transition-state theory on HSE06-D3(BJ)//r2SCAN+rVV10 with a CCSD(T) cluster correction predicts that the etch step (*O)3Si(OH) + HF(g) + H2O(g) → (*O)3SiF + H2O(g) + H2O(g) (HF replacing OH, with H2O as the proton's relay) on α-SiO2 (quartz) (10-10) with 7.6 vicinal Si–OH per nm² (1.31 nm² slab model) (remark: r2SCAN+rVV10 missed its lab check on barriers; the saddle may be that of another motion; this method's largest rise lies between other states) has a common logarithm of the rate coefficient in s⁻¹ for crossing the barrier from the adsorbed state at 25 °C of -7.6, a common logarithm of the rate coefficient in s⁻¹ for crossing the barrier from the adsorbed state at 250 °C of 1.4 and a common logarithm of the rate coefficient in s⁻¹ for crossing the barrier from the adsorbed state at 600 °C of 6.2.